Calculated properties

Compound, System, Functional, Remark, Result
amorphous Ga-Zn oxide (Ga:Zn = 1:5), "Zn atom (bonded to 4 O; 3.46 Å from the defect) at an O vacancy (charge +2; the missing O was bonded to 1 Ga and 3 Zn; nearest metals Zn at 1.8 Å, Zn at 2.1 Å, Zn at 2.3 Å, Ga at 2.5 Å and Zn at 3.2 Å)", LAK on r²SCAN geometries, such values missed their lab check; a learned potential made the glass, ⁶⁷Zn quadrupole coupling constant (C_Q) 23.1 MHz
amorphous 2:1:3 indium-gallium-zinc oxide, "Zn atom (with a share of the trapped electrons; neighbours O at 1.98, 2.02 and 2.11 Å; nearest metal In at 2.62 Å; 1.27 Å from the defect) at an O vacancy (charge 0; the missing O was bonded to 2 In and 1 Zn; nearest metals Zn at 1.3 Å, In at 2.1 Å, In at 2.2 Å, Ga at 2.9 Å and Ga at 3.0 Å)", HSE06 on r²SCAN geometries, such values missed their lab check; a learned potential made the glass, ⁶⁷Zn quadrupole coupling constant (C_Q) 20.2 MHz; quadrupole asymmetry parameter η 0.73
amorphous indium-zinc oxide (1:2 In:Zn), "Zn atom (bonded to 5 O; 2.45 Å from the defect) at interstitial H (charge -1; as a hydroxyl; nearest metals Zn at 2.4 Å, Zn at 2.5 Å, Zn at 2.5 Å, Zn at 2.5 Å and In at 3.1 Å)", HSE06 on r²SCAN geometries, "such values missed their lab check; a learned potential made the glass; it may ionize in a larger cell; metals trap two of the electrons, and in HSE06 such forms are almost never as stable as charge +1; includes a lasting rearrangement of the glass", ⁶⁷Zn quadrupole coupling constant (C_Q) 17.6 MHz
amorphous In-Ga-Zn oxide (In:Ga:Zn = 1:1:4), "Zn atom (bonded to 4 O at 1.95 to 2.03 Å), defect-free, quenched sample 6", DFT-r2SCAN, such values missed their lab check; a learned potential made the glass, ⁶⁷Zn quadrupole coupling constant (C_Q) -5.8 MHz; quadrupole asymmetry parameter η 0.76
amorphous 1:3:6 indium-gallium-zinc oxide, "Zn atom (bonded to 4 O; 3.61 Å from the defect) at interstitial H (charge -1; as a hydroxyl; nearest metals Zn at 2.5 Å, Ga at 2.5 Å, Zn at 2.5 Å, Ga at 2.7 Å and Zn at 3.0 Å)", LAK on r²SCAN geometries, "such values missed their lab check; a learned potential made the glass; metals trap two of the electrons, and in HSE06 such forms are almost never as stable as charge +1; includes a lasting rearrangement of the glass", ⁶⁷Zn quadrupole coupling constant (C_Q) -21.0 MHz
amorphous gallium-zinc oxide (1:2 Ga:Zn), "Zn atom (bonded to 4 O at 1.88 to 2.21 Å), non-defective cell, melt-quench realization 5", DFT-r2SCAN, such values missed their lab check; a learned potential made the glass, ⁶⁷Zn quadrupole coupling constant (C_Q) 32.2 MHz; quadrupole asymmetry parameter η 0.58
amorphous Ga-Zn oxide (Ga:Zn = 2:1), "Zn atom (bonded to 4 O; to 3 O without the defect; 3.83 Å from the defect) at interstitial H (charge +1; as a hydroxyl; nearest metals Ga at 2.3 Å, Ga at 2.4 Å, Ga at 2.6 Å, Zn at 2.6 Å and Zn at 3.0 Å)", HSE06 on r²SCAN geometries, such values missed their lab check; a learned potential made the glass, ⁶⁷Zn quadrupole coupling constant (C_Q) 35.1 MHz
amorphous gallium-zinc oxide (5:1 Ga:Zn), "Zn atom (bonded to 4 O; 3.80 Å from the defect) at an O vacancy holding one H (charge -1; as H on metal; the missing O was bonded to 3 Ga; nearest metals Ga at 1.8 Å, Ga at 1.8 Å, Ga at 2.5 Å, Ga at 3.4 Å and Ga at 3.7 Å)", LAK on r²SCAN geometries, such values missed their lab check; a learned potential made the glass; metals trap two of the electrons, ⁶⁷Zn quadrupole coupling constant (C_Q) 50.0 MHz
amorphous 1:2:1 indium-gallium-zinc oxide, "Zn atom (bonded to 4 O; 2.41 Å from the defect) at interstitial H (charge -1; as H on metal; nearest metals Zn at 1.7 Å, Ga at 1.9 Å, Zn at 2.4 Å, Ga at 2.5 Å and In at 3.4 Å)", LAK on r²SCAN geometries, such values missed their lab check; a learned potential made the glass; usually not the lowest form at this charge, ⁶⁷Zn quadrupole coupling constant (C_Q) -16.8 MHz
amorphous gallium-zinc oxide (1:1 Ga:Zn), "Zn atom (with a share of the trapped electrons; neighbours O at 1.94, 2.01 and 2.16 Å; nearest metal Ga at 2.53 Å; 1.73 Å from the defect) at an O vacancy with one H 2.5 Å away (charge -1; as H on metal; the missing O was bonded to 1 Ga and 2 Zn; the metals nearest to the vacant site are Ga at 1.6 Å, Zn at 1.7 Å, Zn at 2.2 Å, Ga at 2.9 Å and Ga at 3.3 Å)", HSE06 on r²SCAN geometries, "such values missed their lab check; a learned potential made the glass; metals trap two of the electrons; the sign means little, as η is near 1", ⁶⁷Zn quadrupole coupling constant (C_Q) 24.0 MHz; quadrupole asymmetry parameter η 0.93
amorphous indium-zinc oxide (2:1 In:Zn), "Zn atom (bonded to 4 O; 3.85 Å from the defect) at an O vacancy (charge 0; the missing O was bonded to 3 In; nearest metals In at 1.7 Å, In at 2.1 Å, In at 3.4 Å, In at 3.6 Å and In at 3.8 Å)", LAK on r²SCAN geometries, such values missed their lab check; a learned potential made the glass; it may ionize in a larger cell, ⁶⁷Zn quadrupole coupling constant (C_Q) 23.9 MHz
amorphous In-Zn oxide (In:Zn = 1:5), "Zn atom (bonded to 4 O; 2.57 Å from the defect) at interstitial H (charge +1; as a hydroxyl; nearest metals Zn at 2.4 Å, Zn at 2.4 Å, Zn at 2.6 Å, Zn at 2.6 Å and In at 2.7 Å)", HSE06 on r²SCAN geometries, such values missed their lab check; a learned potential made the glass, ⁶⁷Zn quadrupole coupling constant (C_Q) -9.8 MHz
amorphous indium-zinc oxide (1:3 In:Zn), "Zn atom (bonded to 4 O; 3.66 Å from the defect) at interstitial H (charge -1; as a hydroxyl; nearest metals Zn at 2.3 Å, Zn at 2.5 Å, Zn at 2.7 Å, In at 2.7 Å and In at 2.7 Å)", LAK on r²SCAN geometries, "such values missed their lab check; a learned potential made the glass; it may ionize in a larger cell; metals trap two of the electrons, and in HSE06 such forms are almost never as stable as charge +1", ⁶⁷Zn quadrupole coupling constant (C_Q) 10.9 MHz
amorphous 1:3:2 indium-gallium-zinc oxide, "Zn atom (bonded to 5 O; to 4 O without the defect; 3.70 Å from the defect) at an O vacancy holding one H (charge +1; as H on metal; the missing O was bonded to 2 Ga and 1 Zn; nearest metals Ga at 1.8 Å, Zn at 2.0 Å, Ga at 2.8 Å, Zn at 3.3 Å and Ga at 3.5 Å)", DFT-r2SCAN, such values missed their lab check; a learned potential made the glass; includes a lasting rearrangement of the glass, ⁶⁷Zn quadrupole coupling constant (C_Q) -19.4 MHz; quadrupole asymmetry parameter η 0.47
amorphous indium-zinc oxide (5:1 In:Zn), "Zn atom (bonded to 4 O; 2.72 Å from the defect) at an O vacancy (charge +2; the missing O was bonded to 2 In and 2 Zn; nearest metals Zn at 2.3 Å, In at 2.4 Å, In at 2.4 Å, Zn at 2.7 Å and In at 3.8 Å)", LAK on r²SCAN geometries, "such values missed their lab check; a learned potential made the glass; the sign means little, as η is near 1", ⁶⁷Zn quadrupole coupling constant (C_Q) 31.6 MHz
amorphous 2:1:2 indium-gallium-zinc oxide, "Zn atom (bonded to 4 O; 3.40 Å from the defect) at an O vacancy holding one H (charge +1; as H on metal; the missing O was bonded to 2 In and 1 Ga; nearest metals In at 2.0 Å, Ga at 2.0 Å, In at 2.1 Å, Ga at 3.2 Å and Zn at 3.6 Å)", DFT-r2SCAN, such values missed their lab check; a learned potential made the glass; includes a lasting rearrangement of the glass, ⁶⁷Zn quadrupole coupling constant (C_Q) -20.3 MHz; quadrupole asymmetry parameter η 0.65